According to r2SCAN, the H-decorated Si dangling-bond defect (two Si-Si back bonds, one Si-O back bond) close to the Si(001)-SiO2 interface (1.3 Å deep in Si, measured from interface 1) (remark: one site in one model; shallow levels aren't counted; a lower structure may be missing) has a stable charge across the gap of Si of 0.00 e. At the PBEsol level, a single copper adatom at the B-type step edge, with its triangular microfacet, on ruthenium (0001) shows an energy at the step's foot relative to the terrace of -0.572 eV. At the r²SCAN+rVV10 on rescaled rev-vdW-DF2 geometries level, Cu(111) with one Cu atom 2.1 Å below the surface replaced by Mo (remark: the same calculation in rev-vdW-DF2 missed its lab check on pure metals) shows a substitution energy (Mo taken from solid Mo, Cu returned to solid Cu) of 2.10 eV and a segregation energy (from the like site 4.1 Å deep, negative if this site is favored) of 0.08 eV. At the r²SCAN+rVV10 level, an isolated Mn atom on a single MoS2 layer (remark: this method missed its lab check on metal adatoms; functionals disagree on its spin) shows an adsorption energy from the free atom (negative if bound) of -1.050 eV. According to HSE06 on r²SCAN+rVV10 geometries, P21/c ZrO2 with 6.25% of the cations replaced by Al, charge-balanced by O vacancies at 1.56% site concentration (epitaxially strained to the (001) plane of the polar phase at -1% biaxial strain, in its own lowest-energy orientation, single Zr30Al2O63 SQS) (remark: not checked against measurements) has a highest filled level relative to the polar Pca21 film's (aligned at the anions) of -0.07 eV and a lowest empty level relative to the polar Pca21 film's (aligned at the anions) of -0.04 eV. At the PBEsol (partly with r²SCAN force constants) + T-matrix and Boltzmann transport level, a chromium substitutional on carbon (CrC) in beta-CSi (charge state +1, 3 unpaired electrons, off-site Cr resembling a vacancy-interstitial pair, free-carrier scattering neglected) (remark: the same calculation in r2SCAN missed its lab check on dopants that give free carriers; the defect's scattering is probably a little low; leaves out scattering by the defect's spin or reorientation; may not be converged in the phonon mesh) shows a lattice thermal conductivity at 300 K (1e17 defects/cm³) of 480 W/(m K), a lattice thermal conductivity at 300 K (1e18 defects/cm³) of 460 W/(m K), a lattice thermal conductivity at 300 K (1e19 defects/cm³) of 345 W/(m K) and a lattice thermal conductivity at 300 K (1e20 defects/cm³) of 141 W/(m K). According to CCSD(T)//PBE0-D3(BJ), the gas-phase reaction [GaH2Et]2 → 2 GaH2Et (remark: not checked against measurements) has a dissociation enthalpy at 298 K of 109.9 kJ/mol. According to LAK on r²SCAN geometries, a Zn atom (bonded to 4 O at 1.89 to 2.08 Å) in amorphous In-Zn oxide (In:Zn = 5:1) (defect-free, quenched sample 1) (remark: such values missed their lab check; a learned potential made the glass) has a quadrupole coupling C_Q of ⁶⁷Zn of -17.3 MHz. At the r2SCAN level, Ag on Zn's site at the coherent twin boundary on (111) in ZnTe (F-43m) (a rotation twin, charge -1) shows a Bader charge of Ag (on the site nearest the fault plane) of 0.12 e, a distance from Ag to its nearest atom (on the site nearest the fault plane) of 2.745 Å, a Bader charge of Ag (far from the fault) of 0.12 e and a distance from Ag to its nearest atom (far from the fault) of 2.74 Å. At the HSE06 level, the vacancy-hydrogen pair (V_{C}–H_{i}) in diamond (C) (charge -1, spin 1, about C3v symmetry, nucleus: C with 4 C at 1.49 to 1.55 Å, 1.49 Å from the atom with the most spin, mean of 3 alike) shows an isotropic ¹³C hyperfine coupling a of -10.0 MHz, an axial ¹³C hyperfine coupling b (A∥ = a + 2b) of 0.63 MHz, a net spin on the atom (in its Voronoi cell) of -0.007 electrons, a net s spin on the atom (in its PAW sphere) of -0.003 electrons and a net p spin on the atom (in its PAW sphere) of -0.013 electrons. At the PBE0-D3(BJ)/SMD//B3LYP-D4 level, HF-mediated Ga–N bond scission in the GaN model cluster GaCl2(H2O)-NH2 in water (3 additional explicit H₂O, etchant at 1 mol L⁻¹, path starting with binding of the new group at the metal center) (remark: this method missed its lab check; includes the metal's uptake of water; the metal may hold too few waters) shows a Gibbs energy of the reactant complex relative to the separated reactants (25 °C) of 9.2 kJ/mol, a Gibbs energy of the first transition state relative to the separated reactants (Ga-F forms and H transfer, 25 °C) of 36.3 kJ/mol, a Gibbs energy of the intermediate relative to the separated reactants (with the bond whole and a new group other than water on the metal, 25 °C) of -0.6 kJ/mol, a Gibbs energy of the second transition state relative to the separated reactants (Ga-N breaks and H transfer, 25 °C) of 48.8 kJ/mol and a Gibbs energy of the product complex relative to the separated reactants (25 °C) of -10.0 kJ/mol. At the r2SCAN level, tetragonal (P42/nmc) ZrO2 with S on 6.25% of the anion sites (relaxed lattice, Zr32O60S4 simulation cell) (remark: the same calculation in r2SCAN+rVV10 missed its lab check; the tetragonal cell is distorted, and is tetragonal only on average) shows a mean static permittivity (at fixed strain) of 34.7, a lowest principal static permittivity (at fixed strain) of 20.9, a middle principal static permittivity (at fixed strain) of 37.4 and a highest principal static permittivity (at fixed strain) of 45.9. At the scalar-relativistic r²SCAN level, the isolated neutral Tc–Au diatomic system (lowest electronic state located, positive if the negative end points away from Au) shows a dipole moment (0.9 Å apart) of -3.80 D, a dipole moment (1 Å apart) of -4.00 D, a dipole moment (1.1 Å apart) of -4.25 D, a dipole moment (1.2 Å apart) of -4.60 D, a dipole moment (1.3 Å apart) of -0.11 D and a dipole moment (1.4 Å apart) of -0.12 D. According to PBE0-D3(BJ)/SMD//B3LYP-D4, the splitting of the silicon–nitrogen bond of Si(NH2)2-NH in the Si(NH2)2NH(SiH2NH) ring, a molecular model of silicon nitride, through H3O⁺-mediated acid hydrolysis in water (extra explicit waters: 3, etchant: 1 M, mechanism: associative, path: alternative to the lowest found) (remark: this method missed its lab check; ωB97M-V's Si-N barriers are far below those from measured etch rates) has a Gibbs energy barrier at 25 °C (largest rise from the reactants or any minimum reached first) of 18.8 kJ/mol. According to ωB97X-D3(BJ), gaseous SnMe2I2 (name: diiododimethyltin) has a Hirshfeld charge on the Sn atom of 0.43 e, a Hirshfeld charge on each methyl ligand of -0.07 e and a Hirshfeld charge on each I atom of -0.15 e. According to r²SCAN with semicore states, an O atom (bonded to 1 In and 2 Ga at 1.85 to 2.15 Å) in amorphous In-Ga-O with In:Ga = 1:1 (sample 2, generated by quenching, no defect introduced) (remark: such values missed their lab check; a learned potential made the glass) has a quadrupole coupling C_Q of ¹⁷O of 3.46 MHz. According to r²SCAN+rVV10, one Ru atom on free-standing monolayer 1T-PtS2 with two S vacancies, one in each face and as close as they can be (where it lands) has a Bader charge of Ru of 0.48 e, a Hirshfeld moment of Ru of 1.99 μB, a net spin moment of 2 μB and a shortest Ru-Pt distance of 2.50 Å. At the HSE06 level, iridium at an interstitial site (Ir_{i}) in monoclinic HfO2 (spin state with total moment 1 μB for defect charge 0 and 0 μB for defect charge -1, metastable form of the defect at charge -1) (remark: one charge is never the lowest (negative U)) shows a mass-weighted displacement ΔQ between the charge states (0/-1) of 3.69 amu^½ Å and a largest displacement of an atom between the charge states (0/-1) of 0.27 Å. According to rev-vdW-DF2//r²SCAN+rVV10, MoO2Cl2 adsorbed on a full inhibitor layer of butylphosphonic acid (bound by BuPO3H2 + OH* → PC4H10O3* + H2O; 3.4 per nm²), less one molecule per cell, on amorphous SiO2 with 4.1 OH per nm² (1.45 nm² cell) (remark: not checked against measurements; one patch of a glass that a learned potential made; the slab has a lower form) has a molecular adsorption energy (negative if bound) of -1.09 eV. According to B2GP-PLYP-D3(BJ)//ωB97X-D3(BJ), cleavage of the Ta(SH)3–SH bond in gas-phase Ta(SH)4 (remark: not checked against measurements; a ground state's spin is unsure) has a bond dissociation energy at 0 K of 3.76 eV. At the r²SCAN+rVV10 level, an N atom (bonded to 2 C and Ti; one of 4 alike) of gaseous tetrakis(diethylamido)titanium (Ti(NEt2)4) (isolated gas-phase molecule) shows a shortest bond length N-C of 1.45 Å, a longest bond length N-C of 1.46 Å and a bond length N-Ti of 1.92 Å. At the r²SCAN-D4//ωB97X-D3(BJ) level, F⁺ fragment ion production via e⁻ + WF2Cl2 → WFCl2 + F⁺ + 2e⁻ in the gas phase (remark: not checked against measurements) shows a thermochemical threshold energy at 0 K of 22.69 eV. At the B2GP-PLYP-D3(BJ)//ωB97X-D3(BJ) level, the gas-phase dissociation (SiMe2OMe)2O → CH3OSi(CH3)OSi(CH3)2OCH3 + CH3 (parent molecule: 1,3-dimethoxytetramethyldisiloxane) (remark: not checked against measurements) shows a bond dissociation energy at 0 K of 3.97 eV. According to ωB97X-D3(BJ), gaseous Ga(SH) (name: (sulfanyl)gallium) has a Ga-S distance of 2.283 Å.